Simulation summary

Crystal; Symmetry; System; Functional; Remark; Result; observed
delta-WN; -; Co substituting for W, on 1 of 18 sublattice sites; MS0; -; density of states within about 0.4 eV of the Fermi energy 0.443 states/eV per atom; -
PtAu; P4/nmm; neutral N interstitial, 36-atom cell, Pt-rich; HSE; doubtful: it includes the strain energy of another functional's geometry; formation enthalpy 2.99 eV; -
tetragonal Cu10Zn8InSn; I4/mmm, no. 139; -; HSE; -; atomic volume 13.9 Å³ per atom; -
BeCdSn2P4; I-4; -; MS2; -; enthalpy of formation -0.16 eV/atom; -
α-cristobalite GeO2; P4_12_12, no. 92; -; r²SCAN; -; "a 4.991 angstrom; unit cell dimension c 7.136 angstrom"; a = 4.99, c = 7.06 Å (α-cristobalite type)
Al2S2Te; I41md; -; HSE; -; calculated energy band gap 3.57 eV; -
tetragonal AgBO2; I-42d, no. 122; -; GGA-PBEsol; -; atomic volume 9.1 Å³ per atom; -
LiNbO3-type MgTiO3; R3c; Cd substituting for Mg, 1 in 8; SCAN; -; "calculated widest band gap in the vicinity of the Fermi level 3.644 eV; calculated HOMO-LUMO energy gap ΔEHL 3.644 eV"; undoped MgTiO3 (geikielite, R-3): band gap 3.7 eV
B2 MnPd; Pm-3m, no. 221; -; r2SCAN+SOC; not the ground state; "density of states within about 0.4 eV of the Fermi energy 0.403 states/eV per atom; largest local magnetic moment (spin contribution) 4.148 μB; maximum absolute local orbital moment 0.024 μB"; MnPd (CuAuI type, P4/mmm): ordered moment 4.4 μB (for Mn, 298 K, neutron diffraction)
tetragonal Nb2W; I4/mmm, no. 139; (001) surface plane, thickness t = 4.9 Å; HSE03; doubtful: it includes the strain energy of another functional's geometry; surface energy γ 2.61 J/m^2; -
orthorhombic Ca4H2F2BrCl3; Fmm2, no. 42; -; r2SCAN+D3(BJ); -; mean nearest-neighbour (NN) distance of chlorine for a coordination number of 8 3.002 angstrom; -
tetragonal WPt5Cu4; P4/mmm, no. 123; (110) surface plane, thickness t = 5.9 Å; vdW-DF; -; WF 5.15 eV; -